Simulation summary

| Compound | Space group | Theory | Calculated VBM–CBM gap [eV] |
|---|---|---|---|
| Ta₂NbMo₅ | I4/mmm, #139 | HSE12s | 0.00 |